First-principles data

A15 AuNb$_3$, Mo substitutional on Au, 1-in-8 replacement by r2SCAN => density of states within about 0.4 eV of the Fermi level 1.040 states/eV per atom
Ba3CaRu2O8Cl (P1), far pair by HSE06 => density of states within about 0.4 eV of the Fermi level 0.269 states/eV per atom
Zr$_2$Hf$_3$CN$_4$ (R3m), neutral vacancy on the N sublattice (site 2 of 4), supercell size: 30 atoms by HSE06 => density of states within about 0.4 eV of the Fermi level 0.245 states/eV per atom
Ga$_6$HfSc (P4/mmm), neutral vacancy on the Ga sublattice (next to 8 Ga and 4 Sc), supercell size: 32 atoms by PBEsol => density of states within about 0.4 eV of the Fermi level 0.337 states/eV per atom
Zn$_2$PdCaGe (C2), Au substitutional on Zn (5-fold site), 1-in-10 replacement by r2SCAN (remark: doubtful: the cells may differ in a second way, such as a distortion that only some of them made, so their differences needn't come from the stated change) => density of states within about 0.4 eV of the Fermi level 0.395 states/eV per atom
Pt$_2$Mo$_5$Ti (P-4m2), Nb substitutional on Ti, 1-in-4 replacement by HSE06 => density of states within about 0.4 eV of the Fermi level 0.745 states/eV per atom
infinite-layer CuCaO$_2$ by LDA => density of states within about 0.4 eV of the Fermi level 0.200 states/eV per atom
Hf$_3$N (P6$_3$22), neutral interstitial Ne atom, supercell size: 24 atoms by r2SCAN (remark: doubtful: the average over energy may be far from the value at the Fermi level itself, and can even change the other way) => density of states within about 0.4 eV of the Fermi level 0.423 states/eV per atom
Pt$_3$Fe$_2$W (P4/mmm) by r2SCAN => density of states within about 0.4 eV of the Fermi level 0.586 states/eV per atom, spin polarisation near the Fermi level -29.05 %, largest spin moment on one atom 3.257 μB
RhSn2 (Fm-3m), Sb substituting for Sn, 1 in 16 by PBEsol => density of states within about 0.4 eV of the Fermi level 0.369 states/eV per atom
ZnNiFe$_2$N (P4/mmm), Mn substitutional on Ni, 25% Mn doping by vdW-DF-cx => density of states within about 0.4 eV of the Fermi level 0.916 states/eV per atom, spin polarisation near the Fermi level -30.47 %, net spin moment of the cell 18.83 μB, largest spin moment on one atom 2.698 μB
W$_3$HfN$_2$ (P4mm) by PBEsol => density of states within about 0.4 eV of the Fermi level 0.321 states/eV per atom
In$_8$Mg (I4/mmm), Sn substitutional on Mg, 1-in-4 replacement by r2SCAN+D3(BJ)-ATM => density of states within about 0.4 eV of the Fermi level 0.432 states/eV per atom
Pd$_5$Y$_2$Si$_2$ (P4/mmm), neutral vacancy on the Si sublattice, supercell size: 36 atoms by OFR2 => density of states within about 0.4 eV of the Fermi level 0.377 states/eV per atom
GaV$_5$Ge$_2$ (C2/c), neutral vacancy on the vanadium sublattice (6-fold site), supercell size: 32 atoms by HSE06 => density of states within about 0.4 eV of the Fermi level 0.547 states/eV per atom
Zr$_3$Hf$_3$CN$_5$ (Pmm2), neutral interstitial O atom, supercell size: 24 atoms by BEEF-vdW => density of states within about 0.4 eV of the Fermi level 0.248 states/eV per atom
Cu$_2$SrO$_3$ (Cmmm), Co substitutional on Cu, 25% Co doping by MN15-L => density of states within about 0.4 eV of the Fermi level 0.320 states/eV per atom, spin polarisation near the Fermi level -28.68 %, net spin moment of the cell 2.397 μB, largest spin moment on one atom 2.716 μB
hexagonal SnNi$_3$, Lu substitutional on Sn, 1-in-6 replacement by LDA => density of states within about 0.4 eV of the Fermi level 0.857 states/eV per atom
MoTa$_2$ (C2/m) by r2SCAN => density of states within about 0.4 eV of the Fermi level 0.823 states/eV per atom
Zn$_2$Ni$_4$Y$_2$La (C2/m), Ti substitutional on Y, 1-in-8 replacement by mBEEF => density of states within about 0.4 eV of the Fermi level 0.693 states/eV per atom
Zr2V3Cr (R-3m), Ta substituting for V, 1 in 12 by mBEEF => density of states within about 0.4 eV of the Fermi level 1.345 states/eV per atom
GaInPd$_{12}$W$_2$ (I4/mmm) by PBEsol => density of states within about 0.4 eV of the Fermi level 0.637 states/eV per atom, energy of mixing from WPd6In and WPd6Ga in the P4/mmm structure 4.064 meV/atom
PtCoFe$_{14}$ (Pm-3m), neutral vacancy on the Fe sublattice (site 2 of 3), supercell size: 32 atoms by r2SCAN => density of states within about 0.4 eV of the Fermi level 0.560 states/eV per atom, spin polarisation near the Fermi level -53.68 %, net spin moment of the cell 78.29 μB, largest spin moment on one atom 2.994 μB
A15 PtNb$_3$ (Pm-3n) by r2SCAN+SOC => density of states within about 0.4 eV of the Fermi level 1.049 states/eV per atom
Zr$_2$S$_3$ (P-31c), neutral vacancy on the S sublattice, supercell size: 40 atoms by r2SCAN+SOC => density of states within about 0.4 eV of the Fermi level 0.457 states/eV per atom
RuBi2O6 (C2/m), S substituting for Bi (8-fold site), 1 in 8 by r2SCAN => density of states within about 0.4 eV of the Fermi level 0.376 states/eV per atom
Cu2GeS3 (Imm2), Ag substituting for Ge, 1 in 5 by r2SCAN+SOC => density of states within about 0.4 eV of the Fermi level 0.342 states/eV per atom
InZn$_3$Ca$_4$ (I4/mmm), neutral Ca on the In site, supercell size: 32 atoms by HISS => density of states within about 0.4 eV of the Fermi level 0.531 states/eV per atom
Ba4Ru3O10 (Cmce), Fe substituting for Ru (site 1 of 2), 1 in 6 by HSE06 => density of states within about 0.4 eV of the Fermi level 0.065 states/eV per atom, spin polarisation near the Fermi level -91.36 %, net spin moment of the cell 10 μB, largest spin moment on one atom 1.548 μB
Al$_3$AgNi (R3m) by r2SCAN+rVV10 => density of states within about 0.4 eV of the Fermi level 0.472 states/eV per atom
CoNiGe4 (Fmmm), Al substituting for Ge, 1 in 16 by optB88-vdW => density of states within about 0.4 eV of the Fermi level 0.392 states/eV per atom
Zn$_9$Ru$_2$La$_3$ (C2/m), neutral La interstitial, supercell size: 28 atoms by HSE06 => density of states within about 0.4 eV of the Fermi level 0.530 states/eV per atom